Computed values

DFT-r2SCAN run on Ni3In2Sb (space group #191) finished: shear modulus of elasticity = 46 GPa, Young's modulus (Y) = 121 GPa
DFT-r2SCAN run on Sr2VSbO6 (space group #36) finished: density ρ = 4.41 g/cc, energy above the convex hull of competing phases = 38 meV atom⁻¹, E_coh per atom = 5.48 eV/atom
DFT-r2SCAN run on Hf3NbC3N (space group #221) finished: net magnetic moment μ = 0.00 μB per atom
DFT-HSE06 run on V5S4 (space group I4/m) finished: computed bandgap energy = 1.03 eV